Simulation summary

GGA-PBE predicts that Sr2ZnS3 in Pnma (+2.4% biaxial strain in the (001) plane) has an atomic volume of 24.8 Å³/atom.
MACE-MPA-0+D3(BJ) (machine-learned potential) predicts that MgSe in P63mc has an atomic volume of 26.1 Å³/atom.
MACE-MPA-0 (machine-learned potential) gives orthorhombic ordered Sn$_{0.4}$Si$_{0.6}$ in Imm2, orthorhombic an atomic volume of 25.8 Å³/atom.
GGA-PBEsol predicts that Au5Cu3Sn8 in P2/m (-1% uniaxial strain along [001]) has an atomic volume of 20.8 Å³/atom.